Calculated properties

With r2SCAN meta-GGA, we obtain for sample 7 of silicon contacted by amorphous Ti0.50Si0.50 with the Si atom at site 2 of plane 2 (adjacent to 1 Ti and 4 Si) replaced by Sb a volume added by the dopant of 9.56 Å³, an energy left once the dopant is taken out of 0.013 eV and a volume change left once the dopant is taken out, in size of 2.0 Å³.
Calculations on a-Ti0.50(Si,Ge)0.50/Si0.5Ge0.5 interface model 22 with P_Ge in plane 4 (site 3, first shell of 2 Ge and 2 Si) with r2SCAN meta-GGA yield a volume added by the dopant of -1.58 Å³, an energy left once the dopant is taken out of 0.00052 eV and a volume change left once the dopant is taken out, in size of 0.24 Å³.
Calculations on Sn in a void of the film (site 1, with 1 Ti and 8 Si as neighbours) at a contact of amorphous Ti0.50Si0.50 on Si, sample 1 with r2SCAN meta-GGA yield a volume added by the dopant of 16.7 Å³, an energy left once the dopant is taken out of 0.00057 eV and a volume change left once the dopant is taken out, in size of 0.11 Å³.
With r2SCAN meta-GGA, we obtain for a substitutional tin impurity at the Si0.5Ge0.5/amorphous Ti0.33(Si,Ge)0.67 junction (sample 2, atomic plane 1, germanium site 3, adjacent to 1 titanium, 2 germanium and 1 silicon atoms) a volume added by the dopant of 4.20 Å³, an energy left once the dopant is taken out of -0.0013 eV and a volume change left once the dopant is taken out, in size of 0.10 Å³.